Simulation summary

Crystal  Symmetry  Case  Theory  Result
V5Au  P-3c1  -  r2SCAN  net moment 0.00 μB/atom
Ag2AlBS4  I-4  O_i center  the study of a defect (r²SCAN, against HSE06's band edges)  defect's formation energy in mid-gap, under the growth that favours it 2.34 eV; interstitial's formation energy in mid-gap, from its element -1.22 eV
Cs2Te3  Immm  -  r²SCAN+rVV10  net moment 0.00 μB/atom
MgCoP4O12  C2/c  neutral O vacancy  r²SCAN+U  change of the net moment by a vacancy 0.00 μB
CaZnSi  P63/mmc  -  r2SCAN  net moment 0.00 μB/atom
Sc2Ru  Fd-3m  -  PBEsol  volume 18.4 Å³/atom
Na6MgO4  P6_3mc  -  r2SCAN  bulk modulus 58 GPa
Pt5PbSi  P4/mmm  -  PBEsol  density 17.74 g/cm³; energy above competing phases 7 meV/atom; states at Fermi level 0.17 per eV per atom